According to GGA-PBEsol, one adsorbed B atom on an Ru(10-10) substrate has a nearest-neighbour distance to Ru at the preferred adsorption site of 2.05 Å, a height above the topmost atom of the clean surface at the most stable adsorption site of 0.77 Å, a Bader charge in the most favourable adsorption site of -0.07 e and an abs(m_s) of the adatom from Hirshfeld partitioning, lowest-energy adsorption site of 0.00 μ_B.